r2SCAN run on BaSr2Zn in P4mm (remark: metallic, and in good metals electrons carry most of the heat) finished: κ_e (Wiedemann–Franz, 300 K) = 16 W/(m·K), Pugh ratio (K/G) = 1.52, longitudinal sound velocity v_L = 2.89 km s⁻¹, transverse speed of sound = 1.71 km s⁻¹, Debye velocity = 1.90 km s⁻¹, T_Debye = 159 K, minimum lattice thermal conductivity κ_min = 0.28 W/(m·K)
r2SCAN+rVV10 run on PtC10N2H8Cl4 in P-1 finished: binding energy per atom relative to free atoms (SOC included) = 4.79 eV/atom
r2SCAN run on LaPtCuGa2 in P4/nmm finished: V_zz(La) = 8.44 ×10²¹ V/m², asymmetry parameter η of the La EFG tensor = 0.00, magnitude of C_Q(La) = 42.0 MHz, highest NQR transition frequency for La = 9.01 MHz, V_zz(Cu) = 2.05 ×10²¹ V/m², asymmetry parameter η of the Cu EFG tensor = 0.00
r2SCAN run on Ba4AuGa in C2/c finished: number of 5p electrons per barium atom in filled states = 6.0, barycentre of the filled part of the Ba 5p band referenced to the Fermi energy = -14.45 eV, number of 5d electrons per gold atom in filled states = 9.8, barycentre of the filled part of the Au 5d band referenced to the Fermi energy = -4.64 eV, number of 4s electrons per gallium atom in filled states = 1.7, barycentre of the filled part of the Ga 4s band referenced to the Fermi energy = -5.43 eV